Calculated properties

## zincite (ZnO), silver-for-zinc substitution (Ag_Zn), charge 0, spin 1/2, about C3v symmetry, nucleus: Ag with 4 O at 2.08 to 2.21 Å, part of the defect and with the most spin
HSE06 hybrid DFT results
remark: transition-metal guests' couplings missed their lab check; the orbital term is left out, and may be large
¹⁰⁷Ag A-tensor principal component (smallest in magnitude): 35.6 MHz
¹⁰⁷Ag HFC tensor eigenvalue with the second-largest absolute value: 137 MHz
¹⁰⁷Ag HFC tensor eigenvalue with the largest absolute value: 137 MHz
core-polarization part of the isotropic ¹⁰⁷Ag hyperfine coupling: 16.7 MHz